crystal	symmetry	system	method	remark	result
Ga$_{2}$Al$_{6}$PAs$_{7}$	Cm	-	revPBE	-	volume per atom 23.7 Å3/atom
Li$_{5}$SbO$_{5}$	C2/m	neutral H$_\text{i}$, 44-atom cell, from the pure elements	PBE+D3	doubtful: it includes the strain energy of another functional's geometry	formation energy E$_{f}$ 1.41 eV
(11$\bar{2}$0) NbZrC$_{2}$ surface	R$\bar{3}$m	9.6 Å film	SevenNet-0 (machine-learned potential)	-	E$_{surf}$ 2.83 J m⁻²
NbTaK$_{2}$O$_{6}$	Fm$\bar{3}$m	Ru$_\text{Ta}$, 1 in 4	GGA-PBE	doubtful	maximum spin magnetic moment on a single atom 1.756 μB